[PBEsol on HSE06 bands with spin–orbit coupling] cinnabar (HgS) (P3221), -1.5% biaxial strain in the (10-10) plane: mean mobility of electrons over crystal directions at room temperature = 48.50 cm2/V·s, mean electron mobility in the plane of strain at room temperature = 52.50 cm2/V·s, out-of-plane electron mobility at room temperature under in-plane strain = 40.50 cm2/V·s; vs experiment: unstrained HgS (cinnabar (trigonal), P3121): electron mobility 50 cm²/(V s)